Simulation summary

Rh(CH2CHCH2)3 adsorbed on Rh(211) precovered with 7.9 NH per nm², 1.78 nm² cell
functional: optB88-vdW//rev-vdW-DF2
remark: the same calculation in rev-vdW-DF2 missed its lab check on clean surfaces; an adsorbed state may be short-lived; it may split as it lands
change in adsorption energy from the clean surface (positive if weaker): 2.30 eV

Al(CH3)3(ads) on Cl-precovered Ru(0001) with an Cl areal density of 5.9 × 10^14 cm⁻², slab cell with a surface area of 1.02 nm²
functional: optB88-vdW//rev-vdW-DF2
remark: the same calculation in rev-vdW-DF2 missed its lab check on clean surfaces; an adsorbed state may be short-lived
change in adsorption energy from the clean surface (positive if weaker): 0.47 eV